Simulation summary

[DFT (r2SCAN)] Ga4SiO8 (C2/m) (remark: without LO-TO splitting): maximum zone-center phonon frequency (no LO-TO splitting) = 870 cm⁻¹
[r2SCAN + spin-orbit coupling] BaSrBi2O6 (P21), conduction-band electrons (remark: The undoped crystal's own electrons and holes change the coefficient by 10 μV/K or more up to 10¹⁸ per cm³ at 600 K and up to 10¹⁹ at 900 K, and the second set's often at heavier doping and lower temperature too. Those values hang on the gap, and on giving electrons and holes the same relaxation time. r2SCAN usually makes a gap too narrow. HSE06 gives these bands a gap of 1.00 eV): Seebeck coefficient at 600 K and a carrier concentration of 1e+18 cm⁻³ = -445 μV K⁻¹, Seebeck coefficient at 600 K and a carrier concentration of 1e+19 cm⁻³ = -306 μV K⁻¹, Seebeck coefficient at 600 K and a carrier concentration of 1e+20 cm⁻³ = -154 μV K⁻¹, Seebeck coefficient at 600 K and a carrier concentration of 1e+21 cm⁻³ = -63 μV K⁻¹
[r2SCAN + spin-orbit coupling] Rb2Hg2PdBr8 (C2/m), conduction-band electrons: Seebeck coefficient at 900 K and a carrier concentration of 1e+18 cm⁻³ = -723 μV K⁻¹, Seebeck coefficient at 900 K and a carrier concentration of 1e+19 cm⁻³ = -525 μV K⁻¹, Seebeck coefficient at 900 K and a carrier concentration of 1e+20 cm⁻³ = -325 μV K⁻¹, Seebeck coefficient at 900 K and a carrier concentration of 1e+21 cm⁻³ = -116 μV K⁻¹
[DFT (r2SCAN)] LaYS2F2 (P4mm): high-frequency dielectric constant = 5.28, ε_0 − ε_∞ = 12.7, refractive index = 2.30, birefringence = 0.263, reflectance in the transparent region below the gap = 0.155, optical polarizability = 14.9 Å³ per formula unit